DFT results

## m-ZrO2, Mg_Zr–C_O complex, charge +1, spin 1/2, on the O site with 3 Zr at a mean 2.09 Å, about C1 symmetry, nucleus: Zr with 6 O at 2.02 to 2.33 Å and 1 C at 2.36 Å, 2.36 Å from the atom with the most spin
r²SCAN on HSE06 geometries results
remark: this charge is never the stable one; the isotropic part is numerically unsure by about 3 MHz; the isotropic part lacks core polarization; in a test radical the isotropic part was over 25% off the all-electron value
a_iso(⁹¹Zr): -3.13 MHz